DFT results

Q: What does LAK give for NPbPt (P42/mmc, no. 131)?
A: The V/N is 20.6 A^3/atom.

Task: estimate the PET-OMat-S (machine-learned potential) result for Co9Ga2Zn (P4/mmm, no. 123) (external pressure of 12 GPa).
Answer: V/N 10.9 A^3/atom

Q: What does PBEsol give for Si7C (Pm) (+3% biaxial strain in the (100) plane)?
A: The V/N is 18.1 A^3/atom.

Q: What does LDA give for ordered CdBeSe0.5Te1.5 (P3m1, no. 156)?
A: The V/N is 25.5 A^3/atom.